First-principles data

1. a 4-atom Sn cluster on monolayer MoTe2, lowest form found, unreacted with the surface: rev-vdW-DF2 (remark: the same calculation in r2SCAN+rVV10 missed its lab check; the program warned about an electronic state) energy released per atom on forming the adsorbed cluster from free gas-phase atoms (positive if exothermic) 2.54 eV
2. Mn_4 on Si(111) terminated with 1 ML CH3, counted as one CH3 per top Si atom, lowest form found, unreacted with the surface: r2SCAN+rVV10 (remark: this method missed its lab check; rests on an intact structure that is metastable against reacting with the surface) energy released per atom on forming the adsorbed cluster from free gas-phase atoms (positive if exothermic) 1.17 eV
3. a 6-atom Mn cluster on α-cristobalite SiO2(101) with 2.4 OSiMe3 and 2.4 OH per nm², lowest form found, unreacted with the surface: rev-vdW-DF2 (remark: the same calculation in r2SCAN+rVV10 missed its lab check; may include a change of the surface itself; an atom lies within the surface; rests on an intact structure that is metastable against reacting with the surface; its magnetic state differs between methods) energy released per atom on forming the adsorbed cluster from free gas-phase atoms (positive if exothermic) 1.61 eV, energy cost of dividing into two surface-bound clusters with 4 and 2 atoms 3.70 eV, energy cost of dividing into two surface-bound clusters with 3 and 3 atoms 3.89 eV